bare Pnma-NiSi(010) (shortest cell edge along b), B atom (bonded to 3 C, and to Si and Ni of the surface) of intact adsorbed BMe3, surface concentration Γ = 0.89 nm⁻²; r2SCAN ΔSCF on r2SCAN+rVV10 geometries (remark: not checked against measurements; the thin slab distorts; the surface is metastable, as it has a lower form); core-level B 1s binding-energy shift (relative to B bonded to 3 C in gaseous BMe3, after adding the adsorbate-free surface's work function) -1.98 eV; initial-state part of the B 1s shift (relative to B bonded to 3 C in gaseous BMe3, after adding the adsorbate-free surface's work function) 1.77 eV; final-state (screening) part of the B 1s shift (relative to B bonded to 3 C in gaseous BMe3, after adding the adsorbate-free surface's work function) -3.75 eV
alpha-quartz SiO2, Cu–B complex (Cu_i–B_Si), charge 0, atom: B with 4 O at 1.42 to 1.54 Å, part of the defect; PBEsol ΔSCF on r2SCAN geometries (remark: such values missed their lab check, which had only other elements); B 1s core-level binding energy shift relative to substitutional B on the Si site in charge state -1 1.32 eV
chlorine-passivated Si(100)-2×1 surface with a single Cl on every dimer atom, B atom (in BH3; bonded to 3 H, and to 2 Si of the surface) of reacted BH3 (inserted into a surface Si-Si bond), surface concentration Γ = 0.85 nm⁻²; HSE06 ΔSCF on r2SCAN+rVV10 geometries (remark: not checked against measurements; other products may be lower); XPS chemical shift of B 1s vs. B bonded to 3 H in BH3(g) -4.04 eV